Computed values

Crystal & Space group & Case & Functional & Remark & Result \\
\hline
MoH3F3 & R3m & at p = 4 GPa & DFT (LDA) & - & electron effective mass 2.52 electron masses \\
Y5SiS4 & I4/m & - & PET-OMAD-S (machine-learned potential) & - & formation energy -1.93 eV per atom \\
Gd2Rh3Al & R-3m & - & DFT-PBEsol & - & magnetic moment 2.35 μB per atom \\
MgZnSSe & R3m & - & vdW-DF2 & doubtful: it includes the strain energy of another functional's geometry & formation energy -1.18 eV per atom \\
weberite-type La3NbO7 & Pnma & - & DFT-PBEsol & - & elastic Debye temperature 415.1 K \\
PdNiCu3 & C2/c & - & r²SCAN+rVV10 & - & density of states within about 0.2 eV of the Fermi level 0.551 states/eV per atom \\
WMoSSe3 & P2_1/m & at p = 1.5 GPa & HSE06@PBE & - & calculated band gap 1.21 eV \\
FePtNi14 & Amm2 & -1.5% equibiaxial strain in (100) & HISS & - & density of states within about 0.4 eV of the Fermi level 0.211 states/eV per atom; spin polarisation near the Fermi level 0.36 %; largest spin moment on one atom 3.361 μB \\
Nb3Si5C8 & P3m1 & - & vdW-DF2 & doubtful: it includes the strain energy of another functional's geometry & formation energy 0.00 eV per atom \\
CaLiP & P63/mmc & - & DFT (LDA) & - & hole mass (harmonic mean over directions) 0.244 m_e \\
Li2NiBr5 & Cm & +1.6% equibiaxial strain in (010) & HSE12 & - & largest spin moment on one atom 1.156 μB \\
Mg2Cd8S6TeSe3 & Pm & at p = 6 GPa & DFT-r2SCAN & - & hole mass (harmonic mean over directions) 0.516 m_e \\